With LDA, we obtain for Bi4PO4I (C2/m) (remark: doubtful: it includes the strain energy of another functional's geometry) an E_form of -1.11 eV atom⁻¹.

With LDA, we obtain for Cd3Zn3S5Se (P3m1) an E_form of -0.74 eV atom⁻¹.

With PBE, we obtain for GaBP2 (P3m1) an E_form of -0.14 eV atom⁻¹.

Calculations on AlIn3N3As (P3m1) with PBEsol yield an E_form of -0.15 eV atom⁻¹.

Calculations on YCaNa3Se4 (P-43m) with SevenNet-l3i5 (machine-learned potential) yield an E_form of -1.28 eV atom⁻¹.

With RPBE, we obtain for Fe2RbO6 (Fd-3m) (remark: doubtful: it includes the strain energy of another functional's geometry) an E_form of -1.04 eV atom⁻¹.

Calculations on AuAs3 (P4/mmm) with PBE yield an E_form of 0.18 eV atom⁻¹.

Calculations on GaInPAs (Pmm2) with PBE+D3(BJ) (remark: doubtful: it includes the strain energy of another functional's geometry) yield an E_form of -0.24 eV atom⁻¹.